DFT results

Be2MgSeS2 in Cc, uniaxially strained by +2.4% along [001] by SG4 -> volume 17.7 Å³ per atom
Tl3ClBr2 in P-3m1 by PBEsol (remark: without LO-TO splitting) -> top optical phonon 135 cm⁻¹